{"compound": "dangling bond on a silicon atom with two nitrogen and one oxygen nearest neighbors, in the vicinity of the Si4O5N2/Si(001) interface", "system": "d_int = 4.1 Å (in a-Si4O5N2, from interface #1)", "method": "HSE06", "remark": "one site in one model; this method missed its lab check", "A_iso(29Si) of the atom with the highest spin population, q = 0 [MHz]": -1045.5}
{"compound": "gas-phase ion-pair formation e⁻ + AlMe2(OSiH3) → AlMe2⁺ + SiH3O⁻ + e⁻", "method": "CCSD(T)//ωB97X-D3(BJ)", "remark": "not checked against measurements", "thermodynamic threshold energy at 0 K [eV]": 8.91}
{"compound": "Si(111):F with one F per top Si", "system": "etch step (*Si)3Si• + CH3Cl(g) → (*Si)3SiCl + CH3(g) (the dangling bond taking Cl from CH3Cl), 1.15 nm² slab cell", "method": "r²SCAN+rVV10", "r(Si-Cl) at the TS, bond formed [Å]": 2.33, "Cl-C separation at the saddle point (bond broken in the reaction) [Å]": 2.05, "lower bound on ν‡, the imaginary frequency at the saddle point [1/cm]": 330}
{"compound": "the gas-phase ligand exchange Pt(acac)2 + AlH3 → PtH(acac) + AlH2(acac)", "system": "acac: acetylacetonate", "method": "r²SCAN-D4//ωB97X-D3(BJ)", "remark": "not checked against measurements", "molar reaction enthalpy ΔrH at T = 298 K [kJ/mol]": -83.9}
{"compound": "fluorine-functionalized amorphous HfO2 at a coverage of 6.7 F/nm²", "system": "reaction BuSH → SBu* + H* (by S-H scission; BuSH = butanethiol), 10 Pa gas pressure, 1.19 nm² cell", "method": "transition-state theory on rev-vdW-DF2//r²SCAN+rVV10", "remark": "this method missed its lab check on sticking probabilities; includes a rearrangement of the surface; one patch of a glass that a learned potential made; the product can fall back, so it assumes a further step that takes 1 s; the slab has a lower form; with estimated vibrations", "log10 of the net turnover frequency in s⁻¹ at 150 °C, neglecting competing reactions": -11.6, "log10 of the net turnover frequency in s⁻¹ at 250 °C, neglecting competing reactions": -12.1, "log10 of the net turnover frequency in s⁻¹ at 350 °C, neglecting competing reactions": -12.4, "log10 of the net turnover frequency in s⁻¹ at 450 °C, neglecting competing reactions": -12.7}
{"compound": "O_i in a-In-Ga-Zn-O (In:Ga:Zn = 1:3:2)", "system": "settles as a peroxide anion when the defect charge is 0, O coordination 1.87 Å (Ga) and 2.07 Å (Zn), partner O coordination 2.19 and 2.25 Å (both In)", "method": "HSE06 (relaxed in HSE06)", "remark": "a learned potential made the glass; not checked against measurements, and a related check on crystals missed; the RPA puts such levels lower in energy; one site in one model", "(0/2-) level's depth below the conduction band minimum [eV]": 1.32}
{"compound": "α-cristobalite SiO2(101) surface with 4.9 single silanol groups per nm²", "system": "Mo atom (in Cl2MoO; bonded to O and 2 Cl, and to 2 O of the surface) of the adsorbed product of the step O-MoOCl3* + H → O-MoOCl2* + HCl (earlier: MoOCl4 binds at O-H and loses Cl as HCl), surface coverage 0.61 nm⁻²", "method": "r²SCAN on r²SCAN+rVV10 geometries", "remark": "the product may have lower forms", "net Bader charge of the molybdenum atom in the ground state [e]": 2.31, "Q_Bader of Mo (final state, incl. core-hole charge) [e]": 2.10, "spin magnetic moment localised on the molybdenum site in the ground state (GS) [μ_B]": 0.83, "local spin moment ms(Mo) with the core hole present [μ_B]": 0.69, "Bader electrons gained by the adsorbate upon core-hole creation (overestimates the charge transfer)": 0.37}
{"compound": "cleavage of fluorine from surface-bound SiFI2, with SiI2 and F both staying adsorbed, on tetragonal MoSi2(112) terminated by silicon", "method": "rev-vdW-DF2", "remark": "not checked against measurements; a pose with a barely broken bond is lower", "surface reaction energy ΔE, each adsorbate in its own cell [eV]": -0.28}
{"compound": "clean (110)-oriented RuAl surface", "system": "surface Al atom (bonded to 6 Ru and 3 Al, and to 2 C and W of the adsorbate; 0.1 Å below the adsorbate-free surface's top heavy atom) beside intact adsorbed W(CO)6, surface coverage 1.00 nm⁻²", "method": "RPBE ΔSCF on r²SCAN+rVV10 geometries", "remark": "its lab check passed, but had no case like this; its calibration, in a metal, may not carry over; at best metastable, as a reacted form is lower", "Al 2p3/2 core-level binding energy relative to EF (calibrated against one experimental peak) [eV]": 72.49}
{"compound": "a-InGaZnO4 (cooling rate 270 K/ps)", "system": "O atom (bonded to 2 In and 2 Ga; 3.90 Å from the defect) at an O vacancy (charge +2; the missing O was bonded to 1 In, 2 Ga and 1 Zn; nearest metals Ga at 2.1 Å, In at 2.2 Å, Ga at 2.3 Å, Zn at 2.4 Å and Ga at 3.6 Å)", "method": "r2SCAN", "remark": "such values missed their lab check; a learned potential made the glass", "¹⁷O C_Q [MHz]": 1.82, "electric-field-gradient (EFG) asymmetry η": 0.68}
{"compound": "bare Ru(0001) slab", "system": "Pt atom (in C2H6Pt; bonded to 2 C, and to 3 Ru of the surface) of reacted Pt(MeCp)Me3 (split into C2H6Pt (on Ru), C6H7 (on Ru) and CH3 (on Ru)), surface coverage 0.99 nm⁻²", "method": "r²SCAN ΔSCF on r²SCAN+rVV10 geometries", "remark": "its lab check passed, but had no case like this; its calibration, in a metal, may not carry over; other products may be lower; less sure for a transition metal in a compound", "Pt 4f7/2 core-level binding energy relative to EF (calibrated against one experimental peak) [eV]": 71.84}
{"compound": "MoF5 adsorbed on Mo(321)", "method": "rev-vdW-DF2", "remark": "some starts fell apart, so it may be short-lived", "adsorption zero-point energy difference, adsorbed minus free state [eV]": 0.02, "q_Bader(ads) [e]": -1.70, "work function shift on adsorption at 1 adsorbate per 1.11 nm² [eV]": 0.98, "top harmonic vibrational frequency of the adsorbed species [1/cm]": 597}
{"compound": "amorphous Si3N4 with 4.3 NH2 and 4.3 NH per nm²", "system": "reaction N-H* + TiCl4 → N-TiCl3* + HCl at a full inhibitor layer of acetic acid (bound by AcOH + NH2* → C2H3O2* + NH3; 4.3 per nm²), less one molecule per cell,, 1.16 nm² cell", "method": "r²SCAN+rVV10", "remark": "not checked against measurements; its edge-sharing tetrahedra may be unusually reactive; one patch of a glass that a learned potential made; the slab has a lower form", "transition-state energy referenced to the reactants at infinite separation [eV]": -0.15, "energy barrier with respect to the adsorbed state [eV]": 1.28, "energy of the adsorbed products relative to the separated reactants [eV]": -0.39, "reaction energy from the separated reactants to the separated products [eV]": -0.35}
{"compound": "gaseous Mn2(CO)10", "system": "name: dimanganese decacarbonyl", "method": "binary-encounter-Bethe (BEB) theory on Hartree-Fock orbitals with an ωB97M-V threshold", "remark": "not checked against measurements; its ionization threshold is unsure; Hartree-Fock's electronic state may differ from DFT's", "total electron impact ionisation cross-section at 8 eV [Å²]": 0.00811, "total electron impact ionisation cross-section at 10 eV [Å²]": 0.358, "total electron impact ionisation cross-section at 12 eV [Å²]": 0.785, "total electron impact ionisation cross-section at 15 eV [Å²]": 1.86, "total electron impact ionisation cross-section at 20 eV [Å²]": 5.00, "total electron impact ionisation cross-section at 30 eV [Å²]": 14.3}
{"compound": "Ir_i in amorphous Al2O3", "system": "ensemble mean over amorphous models, lowest-energy site in each", "method": "HSE06 on r²SCAN geometries", "remark": "not checked against measurements; a learned potential made the glass", "(3+/2+) level relative to the valence band maximum [eV]": 1.79, "(2+/+) level relative to the valence band maximum [eV]": 2.33, "(+/-) level relative to the valence band maximum [eV]": 3.46}
{"compound": "F⁻-induced Si–N bond scission in the SiCN model cluster Si(CH3)(NH2)2-NHSiH3 in water", "system": "3 extra explicit H2O, [etchant] = 1 M, associative pathway", "method": "PBE0-D3(BJ)/SMD//B3LYP-D4", "remark": "this method missed its lab check; in ωB97M-V/SMD it lies below a neighboring minimum, so is no barrier from that side", "free energy of the third transition state (Si-N bond breaking) with respect to the isolated reactants at 25 °C [kJ/mol]": 75.3}
{"compound": "loss of one H atom from adsorbed Ti(CH3)(NH3)Cl3 to the N/Ti-terminated TiN(100) surface, leaving Ti(CH3)(NH2)Cl3* and H*", "method": "optB88-vdW//rev-vdW-DF2", "remark": "this method puts whole depositions too far uphill", "surface reaction energy ΔE, each adsorbate in its own cell [eV]": 0.44}
{"compound": "gaseous 1,3-dimethylimidazol-2-ylidene (IMe)", "system": "C atom (bonded to H, C and N; one of 2 alike), isolated molecule", "method": "RPBE ΔSCF on r²SCAN+rVV10 geometries", "binding energy Eb of the carbon 1s level with respect to the vacuum level on a scale anchored to one measured peak [eV]": 290.78, "ΔEB(C 1s) relative to C bound to 4 H in CH4(g) [eV]": -0.06}
{"compound": "CH3 adsorbed on Ni(111)", "method": "optB88-vdW//rev-vdW-DF2", "remark": "the same calculation in rev-vdW-DF2 missed its lab check on binding energies", "harmonic ΔG_ads at 200 °C, 10 Pa [eV]": -0.85, "harmonic ΔG_ads at 300 °C, 10 Pa [eV]": -0.61, "harmonic ΔG_ads at 400 °C, 10 Pa [eV]": -0.36}
{"compound": "charge-compensated La/Sc co-doped polar orthorhombic HfO2 (Pca2_1) with La on 3.12% and Sc on 3.12% of cation sites and vacancies on 1.56% of O sites", "system": "all stresses relaxed to zero, one SQS model Hf30LaScO63, homogeneous (not domain-wall) switching with polar and spacer layers swapped", "method": "PBEsol", "remark": "not checked against measurements", "E_reversed − E_initial (dopants fixed in place) [meV per formula unit]": 16.9, "spontaneous polarisation along c, taken as half the switched charge [μC/cm²]": 49.1}
{"compound": "gas-phase reaction GaMe2(NCO) → GaMe2 + NCO", "method": "ωB97M-V//PBE0-D3(BJ)", "remark": "not checked against measurements", "enthalpy of bond dissociation at 298 K [kJ/mol]": 452.1, "reaction Gibbs free energy at 298 K and 1 bar [kJ/mol]": 405, "reaction Gibbs free energy at 500 K and 1 bar [kJ/mol]": 372, "reaction Gibbs free energy at 700 K and 1 bar [kJ/mol]": 338}
{"compound": "(30-32) symmetric tilt boundary about the [1-210] axis in hexagonal close-packed Os", "method": "r2SCAN", "remark": "not checked against measurements", "work of separation [J/m²]": 5.70}
{"compound": "aluminium (Al)", "space_group": "#225", "system": "isolated [100] nanowire with a diameter of 1.03 nm, made, 21 atoms per unit cell, T = 300 K, transport along the wire axis", "method": "r2SCAN", "remark": "not checked against measurements", "conductance in the ballistic limit [G₀]": 15.6, "conductance per unit cross-section in the ballistic limit [×10¹⁵ S/m²]": 1.45, "ballistic conductance per unit area relative to bulk": 0.982, "σ/σ_bulk in the constant relaxation time approximation with τ = τ_bulk": 0.751}
{"compound": "wurtzite aluminium nitride", "space_group": "#186", "system": "C-for-N substitution", "method": "HSE06", "minimum C–N interatomic distance in charge state +5 [Å]": 1.19, "off-centre displacement of the C atom at charge +5 [Å]": 1.99, "minimum C–N interatomic distance in charge state +4 [Å]": 1.27, "off-centre displacement of the C atom at charge +4 [Å]": 1.73, "minimum C–N interatomic distance in charge state +3 [Å]": 1.39, "off-centre displacement of the C atom at charge +3 [Å]": 0.86}
{"compound": "amorphous indium gallium zinc oxide with an atomic ratio of In:Ga:Zn = 3:1:1", "system": "O atom (bonded to 3 In and 1 Ga; 3.89 Å from the defect) at an O vacancy (charge +2; the missing O was bonded to 2 In and 2 Zn; nearest metals In at 2.0 Å, Zn at 2.3 Å, Zn at 2.3 Å, In at 3.0 Å and Zn at 3.4 Å)", "method": "r2SCAN", "remark": "such values missed their lab check; a learned potential made the glass; includes a lasting rearrangement of the glass", "¹⁷O C_Q [MHz]": -2.93, "electric-field-gradient (EFG) asymmetry η": 0.35}
{"compound": "Si:ZrO2 in the antipolar Pbca phase, 18.8 cation% Si", "system": "fully relaxed, single Zr26Si6O64 SQS", "method": "r²SCAN+rVV10", "remark": "not checked against measurements", "shortest edge length of the pseudo-cubic unit cell [Å]": 4.983, "intermediate pseudocubic lattice parameter [Å]": 5.110, "longest edge of the pseudocubic cell [Å]": 5.219}
{"compound": "[Pd(NH2OH)(OH)(H2O)2]⁺ in aqueous solution", "system": "square planar, singlet, ligand bound by 1 amine N, protonated at O on N; ligand, in any protonation state: hydroxylamine", "method": "B3LYP-D4/C-PCM with no outer waters", "r(Pd–N_amine) [Å]": 2.031, "bond length R(Pd–OH) [Å]": 1.978, "shortest Pd–OH2 bond length [Å]": 2.092, "length of the longest palladium–water bond [Å]": 2.104}
{"compound": "reaction Cu(hfac)2* → Cu(hfac)* + hfac* on Al-terminated θ-CuAl2(001) precovered with 1.1 hfac per nm²", "system": "1.83 nm² cell, hfac: hexafluoroacetylacetonate", "method": "optB88-vdW//rev-vdW-DF2", "remark": "the same calculation in rev-vdW-DF2 missed its lab check on clean surfaces' barriers; the surface itself rearranges; the layer rearranges into a higher form than its reference, and a lower one may exist; only an estimate, as no saddle converged", "activation barrier relative to the adsorbed reactant [eV]": 0.05}
{"compound": "H2O precursor or reactant on an unpassivated monoclinic WO3(001) surface", "system": "undissociated, 0.92 molecules/nm²", "method": "RPBE-D3//r²SCAN+rVV10", "E_slab+ads − E_slab − E_ads,free [eV]": -0.81}
{"compound": "an isolated pair of neutral H and Te atoms", "system": "lowest electronic state found, the interaction energy over the bare nuclei's repulsion", "method": "scalar-relativistic r²SCAN", "remark": "not checked against measurements", "ratio of the interatomic potential to the unscreened nuclear Coulomb repulsion at 0.6 Å": 0.0587, "ratio of the interatomic potential to the unscreened nuclear Coulomb repulsion at 0.7 Å": 0.0419, "ratio of the interatomic potential to the unscreened nuclear Coulomb repulsion at 0.8 Å": 0.0291, "ratio of the interatomic potential to the unscreened nuclear Coulomb repulsion at 0.9 Å": 0.0192, "ratio of the interatomic potential to the unscreened nuclear Coulomb repulsion at 1 Å": 0.0115, "ratio of the interatomic potential to the unscreened nuclear Coulomb repulsion at 1.1 Å": 0.00563}
{"compound": "B-tantalum(V) oxide", "system": "Mn-for-Ta substitution", "method": "HSE06", "remark": "less sure for a partly filled d or f shell; the carriers may be the host's own; a charge may not be stable; the host's gap is unsure; this method missed its lab check", "(2+/+) level relative to the valence band maximum [eV]": 0.48, "(2+/+) level's depth below the conduction band minimum [eV]": 4.28}
{"compound": "the reaction Si3H8* + I* → SiH3SiH2SiH2* + HI* on Si-terminated ZrSi2(021) (axes c < a < b)", "method": "harmonic transition-state theory on r²SCAN+rVV10//rev-vdW-DF2", "remark": "the same calculation in rev-vdW-DF2 missed its lab check on barriers; a pose with a barely broken bond is lower; the barrier may be too low, as DFT didn't follow the whole path", "base-10 logarithm of the per-site forward rate constant in s⁻¹ at 200 °C and unit coverages": -3.4, "base-10 logarithm of the per-site forward rate constant in s⁻¹ at 300 °C and unit coverages": -0.6, "base-10 logarithm of the per-site forward rate constant in s⁻¹ at 400 °C and unit coverages": 1.3}